Compound	Symmetry	Theory	Density of states within about 0.4 eV of the Fermi level [states/eV per atom]	Spin polarisation near the Fermi level [%]	Largest spin moment on one atom [μB]
Fe2Si	P-3m1	HISS	0.304	-31.43	3.063